Calculated properties

| Formula | Space group | System | Theory | Remark | Result |
|---|---|---|---|---|---|
| gas-phase reaction Sb(NMe2) → Sb + NMe2 | - | - | r2SCAN-D4//PBE0-D3(BJ) | not checked against measurements; a ground state's spin is unsure | bond dissociation enthalpy at 298 K 175.1 kJ/mol |
| methyl-terminated amorphous SiO2 with residual OH (2.8 Si-CH3 and 1.4 OH per nm²), a model of SiOCH | - | reaction O-H* + MoOF4 → O-MoF4(OH)*, 1.45 nm² supercell | HSE06-D3(BJ)//r2SCAN+rVV10 | r2SCAN+rVV10 missed its lab check on barriers; a higher saddle may lie on the way; an unconfirmed saddle; one patch of a glass that a learned potential made; the slab may have a lower form | activation barrier (from the adsorbed state) 1.62 eV; transition-state energy (relative to the separated reactants) 0.75 eV |
| In-Ga-Zn oxide (amorphous, 2:2:1 metal atomic ratio) | - | O atom (bonded to 1 In, 1 Ga and 1 Zn; 2.71 Å from the defect) at interstitial H (charge -1; as H on metal; nearest metals Ga at 1.6 Å, In at 2.5 Å, Zn at 3.3 Å, Zn at 3.3 Å and In at 3.3 Å) | r2SCAN meta-GGA | not checked against measurements; a learned potential made the glass; usually not the lowest form at this charge; without the cell's charged background, about 0.2 eV higher per unit of positive charge; with the core hole its sign may differ | initial-state O 1s binding-energy shift (relative to its element's mean in the defect-free film) -0.84 eV; initial-state O 1s binding-energy shift (relative to the same atom without the defect) -0.05 eV |
| gas-phase ion-pair formation e⁻ + PhSH → C6H5S⁺ (SMILES [S]c1ccccc1) + H⁻ + e⁻ | - | parent molecule: benzenethiol | B2GP-PLYP-D3(BJ)//ωB97X-D3(BJ) | not checked against measurements; a ground state's spin is unsure | thermochemical threshold energy at 0 K 11.16 eV |
| BAs | F-43m | In on B's site at the coherent twin boundary on (111), a rotation twin, charge 0 | r2SCAN (VASP) | not checked against measurements | segregation energy (on the site nearest the fault plane, negative if bound) -0.156 eV; change in the fault energy per 1% of sites (of the B sites, estimated for a dilute random solution) -0.4 mJ/m² |
| hafnon (HfSiO4) | - | missing hafnium atom, overall spin moment 0 μB when the defect charge is -2, 1 μB when it is -3 | DD-r2SCAN | one charge is never the lowest (negative U) | transition level above valence band (-2/-3) 2.73 eV; transition level below conduction band (-2/-3) 5.85 eV |
| NHNH adsorbed on Mo(110) | - | - | rev-vdW-DF2 | this method missed its lab check on binding energies | harmonic free energy of adsorption at 10 Pa (200 °C) -2.41 eV; harmonic free energy of adsorption at 10 Pa (300 °C) -2.15 eV; harmonic free energy of adsorption at 10 Pa (400 °C) -1.89 eV |
| 4H-SiC | - | tantalum interstitial, overall spin moment 1 μB when the defect charge is +4, 0 μB when it is +3 | DD-r2SCAN | the same atoms are lower as another defect; an unsure charge correction | mass-weighted displacement ΔQ between the charge states (+4/+3) 2.45 amu^½ Å; largest displacement of an atom between the charge states (+4/+3) 0.15 Å |